When CdSc2S4 (Fd-3m) is calculated with DFT-HSE06, the calculated band gap is 1.96 eV. Measurements on it find a band gap of 2.3 eV (spinel).

We ran DFT-HSE06 on Ba₂Mg₂Sb₂Te (R-3m) and found that its calculated band gap is 1.52 eV.

We ran DFT-HSE06 on Cs₃BiV₂O₈ (cesium bismuth vanadium oxide) (P-3m1) and found that its calculated band gap is 4.73 eV.

We ran DFT-HSE06 on LiPb₃SiSe₄Cl₃ (P6₃) and found that its calculated band gap is 3.10 eV.

We ran DFT-HSE06 on BiSiS3 (R-3) and found that its calculated band gap is 1.65 eV.

When NaAgAl₂F₈ (sodium silver aluminum fluoride) (Amm2) is calculated with DFT-r2SCAN, the calculated band gap is 3.28 eV.

When Na₂TiTeO₆ (R3) is calculated with DD-r²SCANH with spin-orbit coupling, the calculated band gap is 5.80 eV.

When BiAl₃Te₆ (bismuth aluminum telluride) (P-31m) is calculated with DD-r²SCANH with spin-orbit coupling, the calculated band gap is 1.28 eV.

We ran DFT-HSE06 on TlPbCdBr₅ (thallium lead cadmium bromide) (P2₁/c) and found that its calculated band gap is 3.09 eV.

We ran DFT-HSE06 on Cs2Mg19Te20 (P-4m2) and found that its calculated band gap is 2.44 eV.

When Ca₇SnNb₈F₄₈ (calcium tin niobium fluoride) (P1) is calculated with DFT-HSE06, the calculated band gap is 2.01 eV.

When K₂InCr₂HfSe₈ (C2/m) is calculated with DFT-r2SCAN, the calculated band gap is 0.00 eV.